When YAcPtS3 [Cmcm] is calculated with r2SCAN, the total magnetic moment per atom is 0.0 μB/atom. When Al(OH)F2 [I41/amd] is calculated with r2SCAN+rVV10, the total magnetic moment per atom is 0.0 μB/atom. When Hf5Ge3C [P63/mcm] is calculated with r2SCAN, the total magnetic moment per atom is 0.0 μB/atom. We ran r2SCAN+U on Cs4NiO2Br3 [P-1] (remark: the magnetic order is undecided) and found that its total magnetic moment per atom is 0.1 μB/atom.